Calculated properties

formula & system & functional & remark & result \\
\hline
monoclinic HfO$_{2}$(-111) chlorinated to 2.3 Cl/nm² at terminal sites and 6.9 Cl/nm² at bridging sites & bis(ethylbenzene)molybdenum adsorbed, supercell area of 1.31 nm² & transition-state theory on optB88-vdW//r2SCAN+rVV10 & not checked against measurements; an electron probably moves on adsorption; includes the strain of a crowded layer & E$_{a}$(molecular desorption, 250 °C) in the Arrhenius rate law 1.10 eV; log10 of the rate coefficient for molecular desorption in s⁻¹ at 150 °C 4.9; log10 of the rate coefficient for molecular desorption in s⁻¹ at 250 °C 7.4; log10 of the rate coefficient for molecular desorption in s⁻¹ at 350 °C 9.1; log10 of the rate coefficient for molecular desorption in s⁻¹ at 450 °C 10.3 \\
clean TiN (100) facet & reaction Ru(cymene)(chd) → Ru(cymene)* + chd* (Ru(cymene)(chd) = (1,3-cyclohexadiene)(p-cymene)ruthenium) at a full inhibitor layer of acetylacetone (enol) (bound by Hacac → C5H7O2* + ½ H2; 3.4 per nm²), less one molecule per cell,, 1.78 nm² periodic slab, gas held at 10 Pa & transition-state theory on optB88-vdW//r2SCAN+rVV10 & not checked against measurements; from a constrained structure, not a true saddle; its electronic state is in doubt; the final products' energy is unknown; with estimated vibrations & log10 of the site-normalized net reaction rate in s⁻¹ at 150 °C, with competing channels neglected -52.3; log10 of the site-normalized net reaction rate in s⁻¹ at 250 °C, with competing channels neglected -42.8; log10 of the site-normalized net reaction rate in s⁻¹ at 350 °C, with competing channels neglected -36.3 \\